Task: estimate the LAK on r2SCAN geometries result for an O atom (bonded to 2 In, 1 Ga and 1 Zn; 3.44 Å from the defect) at an O vacancy (charge 0; the missing O was bonded to 2 In and 1 Ga; nearest metals Ga at 1.7 Å, In at 1.9 Å, In at 2.7 Å, In at 3.5 Å and In at 3.6 Å) in amorphous InGaZnO4 (remark: such values missed their lab check; a learned potential made the glass).
Answer: quadrupole coupling C_Q of ¹⁷O 2.14 MHz